With DFT-HSE06, we obtain for a vacancy of O next to a vacancy of O in MgO [Fm-3m] (charge +1, spin 1/2, about D2h symmetry, nucleus: Mg with 4 O at 2.05 to 2.11 Å, 3.03 Å from the atom with the most spin, mean of 2 alike) a ²⁵Mg nuclear quadrupole coupling constant of 4.54 MHz, an asymmetry parameter of the electric-field-gradient (EFG) tensor of 0.24, a Voronoi atomic spin population ρ of 0.054 electrons, a s-orbital spin population in the atom's PAW sphere of -0.007 electrons, a p contribution to the site's PAW-sphere spin magnetisation of 0.002 electrons and a d contribution to the site's PAW-sphere spin magnetisation of 0.003 electrons.